Crystal & Symmetry & Functional & Remark & Formation energy [eV per atom] \\
\hline
Rh2Co3Cu3Al8 & Pmm2 & PET-OMat-S (machine-learned potential) & - & -0.57 \\
GaInN$_2$ & No. 156 & GGA-PBEsol & - & -0.22 \\
Ta2W2Se7Te & P1 & PBE+D3(BJ) & doubtful: it relaxed to a cell whose proportions differ from the given one's by over 8% & -0.60 \\
VSnTiSe6 & P3m1 & LDA & doubtful: it includes the strain energy of another functional's geometry & -0.65 \\
CuAgO$_4$ & No. 38 & GGA-PBE & - & 0.19 \\
CrFeB2 & I41md & GGA-PBE & - & -0.43 \\
AlBiLa$_2$O$_6$ & No. 123 & LAK & doubtful: it includes the strain energy of another functional's geometry & -2.59 \\
ZnBi2O6 & P42/mnm & PW91 & doubtful: it includes the strain energy of another functional's geometry & -1.00 \\
MnPtO$_4$ & No. 65 & rVV10 & doubtful: it includes the strain energy of another functional's geometry & -1.25 \\
NaBiHfTiO6 & F-43m & MACE-MPA-0 (machine-learned potential) & - & -2.59 \\
AlMnLa$_2$O$_6$ & No. 123 & GGA-PBE & - & -2.87 \\
Mn$_2$BiTiO$_6$ & No. 146 & GGA-PBE & - & -1.85 \\